Calculated properties

ordered Cd0.5Zn0.5O in P3m1, -0.75% (0001) biaxial strain by PET-OMat-S+D3(BJ) (machine-learned potential) → V/N 14.2 Å3/atom